Within HSE06, the complex formed by a F-on-N substitution and a Mn-on-Ga substitution in hexagonal GaN (charge -1, spin 5/2, about C1 symmetry, nucleus: Ga with 4 N at 1.91 to 1.97 Å, 3.15 Å from the atom with the most spin) is found to have a CQ(⁶⁹Ga) of -10.5 MHz, a ηQ of 0.70, a Voronoi spin population of the atom of 0.010 electrons, a s contribution to the site's PAW-sphere spin magnetisation of 0.002 electrons, a spin-up minus spin-down p occupation in the atom's PAW sphere of 0.003 electrons and an integrated d spin density inside the atomic PAW sphere of 0.003 electrons.
Within DD-PBE0 on HSE06 geometries, vanadium (V, which isn't a vacancy) on Ga's site in beta-Ga2O3 (C2/m) (charge +1, spin 1/2, on the Ga site with 6 O at a mean 2.00 Å, about Cs symmetry, nucleus: Ga with 4 O at 1.82 to 1.87 Å, 3.32 Å from the atom with the most spin, mean of 2 alike) is found to have a CQ(⁶⁹Ga) of 17.6 MHz and a Voronoi spin population of the atom of 0.004 electrons.